Simulation summary

TaNb3As2P2 in C2, neutral As vacancy (site 1 of 2), 32-atom cell
functional: r2SCAN meta-GGA
mean outward relaxation of the nearest neighbours around the defect: 0.003 Å
largest displacement magnitude among host-lattice atoms: 0.047 Å

ordered PdIn0.75Al0.25 in #123, neutral point defect Pd_In (next to 1 Al, 5 In and 8 Pd), 32 atoms per supercell
functional: r2SCAN meta-GGA
mean outward relaxation of the nearest neighbours around the defect: -0.008 Å
largest displacement magnitude among host-lattice atoms: 0.146 Å

CeNiGa6 in #123, neutral point defect Ni_Ga (next to 5 Ga), 32 atoms per supercell
functional: GGA-PBEsol
mean outward relaxation of the nearest neighbours around the defect: -0.136 Å
largest displacement magnitude among host-lattice atoms: 0.148 Å

Sc2PdCu in #225, neutral point defect Va_Sc, 32 atoms per supercell
functional: r2SCAN meta-GGA
mean outward relaxation of the nearest neighbours around the defect: 0.158 Å
largest displacement magnitude among host-lattice atoms: 0.162 Å

Zr2NiS4 in Cm, neutral Zr vacancy (7-fold site), 35-atom cell
functional: r2SCAN meta-GGA
mean outward relaxation of the nearest neighbours around the defect: 0.045 Å
largest displacement magnitude among host-lattice atoms: 0.165 Å

Fr4TiSe4 in I-42m, neutral Ti vacancy, 36-atom cell
functional: r2SCAN meta-GGA
mean outward relaxation of the nearest neighbours around the defect: -0.143 Å
largest displacement magnitude among host-lattice atoms: 0.251 Å

PdCu4Sb in #216, neutral point defect Va_Sb, 24 atoms per supercell
functional: r2SCAN meta-GGA
mean outward relaxation of the nearest neighbours around the defect: -0.033 Å
largest displacement magnitude among host-lattice atoms: 0.058 Å

YAu4Sn in P4/mmm, neutral Y vacancy, 24-atom cell
functional: r2SCAN meta-GGA
mean outward relaxation of the nearest neighbours around the defect: -0.089 Å
largest displacement magnitude among host-lattice atoms: 0.142 Å

Pb3Sn3S4Se2 in #2, neutral point defect S_Pb (site 2 of 2), 36 atoms per supercell
functional: r2SCAN meta-GGA
mean outward relaxation of the nearest neighbours around the defect: 0.347 Å
largest displacement magnitude among host-lattice atoms: 0.599 Å

Ti2CrCN2 in #107, neutral point defect Va_N (next to 1 Cr and 5 Ti), 30 atoms per supercell
functional: r2SCAN meta-GGA
remark: not the ground state
mean outward relaxation of the nearest neighbours around the defect: 0.091 Å
largest displacement magnitude among host-lattice atoms: 0.115 Å

Mo3RuIrPt in #38, neutral point defect Mo_Ir (site 1 of 2), 36 atoms per supercell
functional: r2SCAN meta-GGA
mean outward relaxation of the nearest neighbours around the defect: 0.003 Å
largest displacement magnitude among host-lattice atoms: 0.026 Å

Ga5AlAs3Sb3 in #156, neutral point defect Al_Sb (next to 1 Al and 3 Ga), 48 atoms per supercell
functional: r2SCAN meta-GGA
mean outward relaxation of the nearest neighbours around the defect: -0.096 Å
largest displacement magnitude among host-lattice atoms: 0.137 Å

La5YAs6 in #12, neutral point defect Va_As (site 1 of 2), 36 atoms per supercell
functional: r2SCAN meta-GGA
mean outward relaxation of the nearest neighbours around the defect: 0.084 Å
largest displacement magnitude among host-lattice atoms: 0.149 Å

SrCa5Ag6 in #10, neutral point defect Sr_Ca (site 3 of 3), 24 atoms per supercell
functional: r2SCAN meta-GGA
mean outward relaxation of the nearest neighbours around the defect: 0.100 Å
largest displacement magnitude among host-lattice atoms: 0.109 Å

Ta2Pd9Ga in #123, neutral point defect Va_Pd (site 3 of 4), 24 atoms per supercell
functional: r2SCAN meta-GGA
mean outward relaxation of the nearest neighbours around the defect: -0.037 Å
largest displacement magnitude among host-lattice atoms: 0.067 Å

GeSi2 in Pmna, neutral Si vacancy (next to 1 Ge and 3 Si), 24-atom cell
functional: r2SCAN meta-GGA
mean outward relaxation of the nearest neighbours around the defect: -0.528 Å
largest displacement magnitude among host-lattice atoms: 2.121 Å